Simulation summary

| Crystal | Space group | Functional | Longitudinal sound velocity vl (polycrystalline) [km s⁻¹] | Polycrystalline transverse sound velocity [km s⁻¹] | Debye temperature derived from elastic moduli [K] | expt. |
|---|---|---|---|---|---|---|
| ZrNbPd₁₂Sb₂ | I4/mmm | DFT-PBEsol | 4.971 | 2.456 | 328.4 | - |
| NaCl-type potassium iodide | - | DFT-PBEsol | 2.551 | 1.391 | 132.3 | longitudinal speed of sound = 2.54 km/s (rock salt, single crystal, 298 K, Hill average of single-crystal constants, ultrasonic pulse), transverse speed of sound = 1.375 km/s (rock salt, single crystal, 300 K, Hill average of single-crystal constants, ultrasonic pulse), Debye temperature = 132 K (limit as T approaches 0 K) |
| Zn3Al3As2PS3 | Cm | DFT-PBEsol | 5.828 | 3.199 | 386.8 | - |
| BeCd₃Se₄ | P4̄3m | PET-MAD-S 1.6 (machine-learned potential) | 3.909 | 1.984 | 225.3 | - |